crystal, symmetry, case, method, remark, result
monoclinic As4 Ge1 Hf1 Sn2, Cm, -, r2SCAN+D3(BJ), -, V/N 28.5 Å³ per atom
TiIrZnCu, F-43m, -, HSE12s, -, V/N 14.0 Å³ per atom
rhombohedral Al1 N5 Sb4, R3m, -, r2SCAN, without LO-TO splitting, top zone-centre optical mode 724 cm^-1
orthorhombic In2 N4 Sc1 Y1, Pmm2, under uniaxial strain of -3% in the [001] direction, MS1, -, "energy relative to the unstrained structure 11.71 meV atom⁻¹; uniaxial stress (+ tensile, − compressive) -9.332 GPa"
orthorhombic Ca1 Ni1 Se2, Cmcm, -, LDA, doubtful: it includes the strain energy of another functional's geometry, formation energy from the elements -0.99 eV/atom
rhombohedral Mg3 O8 Sn2 Zn1, R3̄m, -, BLYP, doubtful, directionally averaged hole effective mass (harmonic mean) 1.960 m0
monoclinic Al1 As2 Ga3 N2, Cm, lattice fixed to that of Ga₃AlN₂P₂, PBEsol, without LO-TO splitting, top zone-centre optical mode 587 cm^-1
triclinic ordered TaAs₁.₅P₀.₅, P1, -, MACE-MPA-0 (machine-learned potential), -, maximum phonon frequency at Γ (simulation cell) 326.4 cm^-1; ΔE_mix vs. C2/m TaP₂ and C2/m TaAs₂ 6.564 meV atom⁻¹
Ti4Ta4SiGe3, Amm2, -2.4% biaxial strain in the (100) plane, HSE03, -, density of states N(E) averaged over approximately E_F ± 0.4 eV 0.454 states/eV per atom; energy relative to the unstrained structure 25.48 meV atom⁻¹; average of the two in-plane principal stresses (tension taken as positive) -10.56 GPa
orthorhombic Hf1 Mo1 N2, Pnnm, -, AM05, -, density of states N(E) averaged over approximately E_F ± 0.2 eV 0.420 states/eV per atom
triclinic Br1 Ca1 Cl5 Li2 Mg1, P1, -, PBEsol, -, electron effective mass m* 0.40 m0
orthorhombic S4 Sc1 Zn3, Cmmm, -, r2SCAN+rVV10, -, density of states N(E) averaged over approximately E_F ± 0.2 eV 0.332 states/eV per atom